compound  symmetry  system  method  remark  result
the gas-phase reaction Hf(NMe2)(OMe)3 → HfH(OMe)3 + MeN=CH2  -  -  r2SCAN-D4//PBE0-D3(BJ)  not checked against measurements  molar enthalpy of reaction, Δ_rH_m, at 298 K 189.1 kJ/mol
rhombohedral LiTaO3  R3c, rhombohedral  LiNbO3 prototype, [10-11] tensile loading, all other stresses zero  DFT-PBEsol  -  true stress at 1% elongation 2.18 GPa; true stress at 2.5% elongation 5.35 GPa; true stress at 5% elongation 9.87 GPa; true stress at 6.2% elongation 11.4 GPa; true stress at 7.5% elongation 12.5 GPa; true stress at 7.9% elongation 12.5 GPa
Al–Ca pair (neutral atoms, isolated)  -  lowest-energy electronic state found  scalar-relativistic r2SCAN  -  energy of the next electron configuration found above the lowest at 1.4 Å separation 0.44 eV; energy of the next electron configuration found above the lowest at 1.5 Å separation 0.36 eV; energy of the next electron configuration found above the lowest at 1.6 Å separation 0.22 eV; energy of the next electron configuration found above the lowest at 1.8 Å separation 0.14 eV; energy of the next electron configuration found above the lowest at 2 Å separation 0.57 eV; energy of the next electron configuration found above the lowest at 2.4 Å separation 0.67 eV
bare rutile TiO2(110)  -  ordered monolayer of the thiol C12H26S (R-SH → RS* + H*, R = dodecyl, H* on a surface anion), 3.49 molecules/nm², 2 per cell  optB88-vdW on rev-vdW-DF2 geometries  not checked against measurements; sensitive to the slab's thickness; protons moved, so the layer isn't quite the equation's product  per-molecule reaction energy ΔEr (from the uncoated surface and gaseous reactant, ΔEr < 0 favorable) -2.28 eV
polar orthorhombic HfO2 (space group 29) with cation-site Mg at 3.12% and compensating O vacancies on 1.56% of the O sublattice  -  (111) film, +2% biaxial strain, Hf31MgO63 SQS cell, single domain, axis 1 = long axis, axis 3 ∥ P (fluorite reference)  r2SCAN+rVV10  not checked against measurements  piezoelectric strain coefficient d33,f of a clamped thin film, normal to the film plane -0.03 pm/V
amorphous 10:1:1 indium-gallium-zinc oxide  -  O atom (bonded to 4 In at 2.11 to 2.29 Å), melt-quench model no. 2, without defects  r2SCAN with semicore states  such values missed their lab check; a learned potential made the glass  ¹⁷O quadrupole coupling C_Q (eQV_zz/h) 2.17 MHz
near-interfacial nitrogen vacancy in the Si4O5N2/Si(001) system  -  3.4 Å into the amorphous Si4O5N2 from interface 1, site bonded to 3 Si, EF at the VBM of Si, vs. N2 molecules  DFT-r2SCAN  one site in one model; not checked against measurements  defect formation energy in charge state 0 3.53 eV; defect formation energy in charge state -1 4.28 eV
the gas-phase dissociative ionization e⁻ + Et2S2 → CH3CH2SSCH2CH2 + H⁺ + 2 e⁻  -  parent molecule: diethyl disulfide  CCSD(T)//ωB97X-D3(BJ)  not checked against measurements  reaction threshold energy from thermochemistry at 0 K 17.86 eV
reconstruction of the clean β-phase Ga2O3 (010) face, decorated with 2.9 hydrogen adatoms per nm²  -  surface unit cell of 1.37 nm²  r2SCAN+rVV10  a rebuilt layer, which a real surface needn't reach  q_H from Bader charge analysis, averaged over added H with 1 Ga in the first coordination shell -0.30 e; r(H-Ga), average bond length for added H atoms bonded to 1 Ga 1.522 Å
Cu(111) (clean surface)  -  reaction CoCp2 → C10H9Co* + H* (by C-H scission; CoCp2 = bis(cyclopentadienyl)cobalt) at a full inhibitor layer of aniline (bound by aniline → C6H6N* + ½ H2; 5.4 per nm²), less one molecule per cell,, 1.48 nm² surface unit cell  r2SCAN+rVV10  an unconfirmed saddle  transition-state Bader charge of the reacting Cu atom 0.19 e; transition-state Bader charge of the reacting C atom -0.27 e; transition-state Bader charge of the reacting H atom -0.13 e
reaction CHNH(a) → HCN(a) + H(a) on Al-terminated γ-TiAl(110)  -  -  harmonic transition-state theory on r2SCAN+rVV10//rev-vdW-DF2  the same calculation in rev-vdW-DF2 missed its lab check on barriers; the slab's lower magnetic state isn't used  log10 of the rate constant of the forward reaction in s⁻¹ at 200 °C 9.0; log10 of the rate constant of the forward reaction in s⁻¹ at 300 °C 9.8; log10 of the rate constant of the forward reaction in s⁻¹ at 400 °C 10.3; log10 kb (s⁻¹ per site, unit coverages) at 300 °C 1.4
gaseous AuCl(CO)  -  name: carbonylchlorogold  binary-encounter-Bethe (BEB) theory on Hartree-Fock orbitals with an ωB97M-V threshold  not checked against measurements; Hartree-Fock's electronic state may differ from DFT's  total electron-impact ionization cross section at 12 eV 0.458 Å²; total electron-impact ionization cross section at 15 eV 1.58 Å²; total electron-impact ionization cross section at 20 eV 3.83 Å²; total electron-impact ionization cross section at 30 eV 7.21 Å²; total electron-impact ionization cross section at 50 eV 10.2 Å²; total electron-impact ionization cross section at 70 eV 10.9 Å²
InGaZnO4 (amorphous, low density, 5.24 g/cm³)  -  O atom (bonded to 2 Ga and 1 Zn; 1.83 Å from the defect) at interstitial H (charge +1; as a hydroxyl; nearest metals In at 2.6 Å, Zn at 2.6 Å, Ga at 2.7 Å, In at 2.8 Å and Zn at 2.8 Å)  DFT-r2SCAN  such values missed their lab check; a learned potential made the glass  ¹⁷O quadrupole coupling C_Q (eQV_zz/h) 3.48 MHz; η (EFG) 0.31
the bcc Mo(110) / 12.5 H atoms per nm² / bcc Mo(110) junction  -  listed from the bottom up, close-packed rows parallel  PBEsol + Landauer transport  the same calculation in r2SCAN missed its lab check on sharp joins of pure metals; an idealized interface  specific resistance 0.320 fΩ m²; R̄ 27.6 %; Landauer–Büttiker conductance per unit area 0.8638 ×10¹⁵ S/m²
the reaction SiH2I* → SiH2* + I* on Si/Ti-terminated C54-TiSi2(131) (axes a < b < c)  -  -  rev-vdW-DF2  not checked against measurements  reaction energy at infinite separation of the adsorbed species -0.71 eV
H–La pair (neutral atoms, isolated)  -  CM-frame energies, classical scattering off the repulsive wall of the lowest electronic state found  scalar-relativistic MP2  not checked against measurements; less sure, as one determinant describes the pair poorly  elastic momentum-transfer cross section Qm at 3000 eV 0.0738 Å²
amorphous SiO2 with 4.1 OH/nm²  -  reaction C4H12NOSi* + H* → C4H13NOSi at a full inhibitor layer of bis(dimethylamino)dimethylsilane (bound by SiMe2(NMe2)2 + H* → SiC4H12N* + C2H7N; 2.1 per nm²), 1.45 nm² surface unit cell  transition-state theory on r2SCAN+rVV10  this method missed its lab check on layers' densities and losses; a lower path may exist; one patch of a glass that a learned potential made; the products lie above the transition state; the slab has a lower form  kB T² d ln k_fwd/dT at 250 °C 1.66 eV; forward Arrhenius parameter lg(A/s⁻¹) at 250 °C 12.8; lg(k_forward/s⁻¹) at 250 °C -3.2
interstitial oxygen in amorphous indium zinc oxide (In:Zn = 1:5)  -  charge -1, with O bonded to Zn at 1.98 Å, Zn at 2.07 Å, In at 2.41 Å, In at 2.57 Å  DFT-r2SCAN  a learned potential made the glass  Bader charge on that O atom -0.99 e
WCl3⁻ + Br dissociation channel of electron attachment to an isolated WCl3Br molecule  -  -  r2SCAN-D4//ωB97X-D3(BJ)  not checked against measurements  reaction threshold energy from thermochemistry at 0 K 1.70 eV
a 3-layer stack of H-MoTe2 in AbA CaC AcA stacking  -  sites lettered from the bottom, anions in capitals  r2SCAN+rVV10  -  lattice constant a (taken from the isolated layer and kept fixed) 3.536 Å
amorphous Si:H at 10 at.% H concentration (cell composition H12Si108)  -  reaction Si-Si + H2 → Si-H + H-Si of one molecule with one Si-Si bond, at one 2.44 Å bond picked as typical, with the attacked Si bonded to 4 Si, and the leaving Si to 4 Si at angles of 99°, 107° and 132° to the bond, in the product  r2SCAN+rVV10  a learned potential made the glass  attacked-Si Bader charge 0.56 e; QTAIM charge of the leaving Si atom 0.55 e; Bader charge on the attacking H atom of the molecule -0.62 e; AIM charge on the hydrogen atom being transferred -0.64 e
CCHC(a) → CHC(a) + C(a) on Rh(111) precovered with 13.9 × 10¹⁴ O atoms/cm²  -  1.01 nm² surface supercell  harmonic transition-state theory on optB88-vdW//rev-vdW-DF2  the same calculation in rev-vdW-DF2 missed its lab check on clean surfaces' barriers; an adsorbed atom has sunk below the surface; the saddle has no imaginary mode on a rigid slab; the surface itself rearranges; the layer rearranges into a higher form than its reference, and a lower one may exist; the barrier may be too low, as DFT didn't follow the whole path  log10 kb (s⁻¹ per site, unit coverages) at 300 °C -3.9
tetragonal TiAl3  I4/mmm, tetragonal  interstitial C atom (C(i)), ground-state configuration, C adjacent to 4 Al and 2 Ti  DFT-r2SCAN  -  smallest ħω of the three localized C modes in a rigid host lattice 53 meV; second-lowest of the three local vibrational mode energies of C (host atoms fixed) 85 meV; energy of the highest of the three local vibrational modes of C in a frozen host lattice 87 meV
C54 TiGe2  Fddd, orthorhombic  structure optimized with r2SCAN, axes chosen so that c > b > a  DFT-PBEsol  -  areal ballistic conductance for transport normal to the (111) plane 0.544 ×10¹⁵ S/m²